Calculated properties

Q: What does HISS give for a N_3≡Ge configuration, Ge substituting for the dangling-bond Ga, near the interface of Si3N4 on the polar Al0.25Ga0.75N faces (0.6 Å from interface 1 on the Al0.25Ga0.75N side, metal-face Al0.25Ga0.75N(0001) in contact with Si3N4) (remark: one site in one model; one charge is only metastable; the carrier is trapped on other atoms nearby; the same calculation in HSE06 missed its lab check)?
A: The transition level above valence band of Al0.25Ga0.75N (-1/-2) is 4.78 eV.

Q: What does PBEsol ΔSCF on r2SCAN geometries give for Al on Sc's site next to F on O's site in cubic Sc2O3 (space group Ia-3) (charge -1, on the Sc site with 6 O at 2.12 Å, atom: Al with 5 O at 1.87 to 1.97 Å and 1 F at 1.94 Å, part of the defect) (remark: such values missed their lab check, which had only other elements)?
A: The core-level Al 2p binding-energy shift (relative to Al on Sc's site at charge 0) is -0.12 eV.

Task: estimate the LAK + Landauer transport result for the Ti-decorated Σ17 [001](530) symmetric tilt GB of bcc-Mo (sitting substitutionally on Mo positions, solute excess counted as 1.15 solute atoms per nm²) (remark: the same calculation in r2SCAN missed its lab check on pure metals' clean boundaries; the solute hardly binds there; the solute's site lies off the boundary plane; may not be converged).
Answer: specific resistance added to the clean boundary's 0.065 fΩ m², specific resistance 1.00 fΩ m², mean electron reflection probability 53.6 % and Landauer conductance per area 0.5354 ×10¹⁵ S/m²

Q: What does HSE06 on r2SCAN geometries give for an O atom (neighbours Zn at 1.97 Å (which has 4 O), Zn at 1.98 Å (4 O), Zn at 1.99 Å (5 O), In at 2.20 Å (5 O); 2.56 Å from the defect) at interstitial H (charge -1; as H on metal; nearest metals Zn at 1.8 Å, In at 1.9 Å, In at 2.3 Å, Zn at 2.8 Å and Zn at 3.2 Å) in a-In-Zn-O (cation ratio In:Zn = 1:2) (remark: such values missed their lab check; a learned potential made the glass; usually not the lowest form at this charge; includes a lasting rearrangement of the glass)?
A: The quadrupole coupling C_Q of ¹⁷O is -2.06 MHz and the field-gradient asymmetry η is 0.80.

Q: What does DD-r2SCAN give for arsenic incorporated on the silicon sublattice neighboring hydrogen at an interstitial site in 4H-silicon carbide (Si(h) site, total magnetization 0 μ_B (q = +2) and 1 μ_B (q = +1), metastable structure at q = +1) (remark: one charge is never the lowest (negative U); the pair isn't bound at some charges)?
A: The mass-weighted displacement ΔQ between the charge states (+2/+1) is 1.67 amu^½ Å and the largest displacement of an atom between the charge states (+2/+1) is 1.10 Å.

Q: What does r2SCAN ΔSCF on r2SCAN+rVV10 geometries give for a C atom (in C5H14NOSn; bonded to H, 2 C and Sn) of the adsorbed product of the step O-Sn(iPr)(NMe2)2* + H2O → O-Sn(iPr)(NMe2)(OH)* + HNMe2 (earlier: Sn(iPr)(NMe2)3 binds at O-H and loses NMe2 as HNMe2) on amorphous InGaZnO4 with 6.9 OH per nm² (coverage 0.86 per nm²) (remark: its lab check passed, but had no case like this; one small patch, and a learned potential made the glass; the surface is metastable, as it has a lower form; the product may have lower forms)?
A: The core-level C 1s binding energy (from the vacuum level of the adsorbate-free surface, calibrated to one measured line) is 289.50 eV.

Task: estimate the LC-ωPBE-D3(BJ)/SMD//B3LYP-D4 result for the aqueous cleavage of the Ge-Ge bond of GeH(OH)2-GeH3 (a cluster model of germanium) by F⁻ with NH4⁺ (3 further explicit waters, etchant at 1 mol/L, its parts already together, direct path with no adduct) (remark: this method missed its lab check; ωB97M-V's barriers for Ge and SiGe are far above those from measured etch rates).
Answer: Gibbs energy barrier at 25 °C (largest rise from the reactants or any minimum reached first) 138.2 kJ/mol and log10 of the Eyring rate per bond in s⁻¹ (25 °C, 1 mol/L of preassociated etchant) -11.4

Task: estimate the rev-vdW-DF2 result for O at a subsurface interstitial site of the Si/Ti-terminated TiSi(210) surface (axes b < c < a, 1.0 O atoms/nm², most stable site up to 2.15 Å deep) (remark: a host atom moved far off its site).
Answer: largest displacement of a host atom 1.22 Å and strain energy of the host lattice 1.47 eV